First-principles data

| Crystal | System | Functional | Bader charge on O in the ground state [e] | q_Bader(O) with the core hole (hole charge included) [e] |
|---|---|---|---|---|
| α-cristobalite SiO₂(101) surface with 4.9 single silanol groups per nm² | surface O atom (bonded to H and Si, and to Hf of the adsorbate; donating an H bond to O; level with the adsorbate-free surface's top heavy atom) beside intact adsorbed HfI4, coverage 0.61 per nm² | r²SCAN on r²SCAN+rVV10 geometries | -1.50 | -0.93 |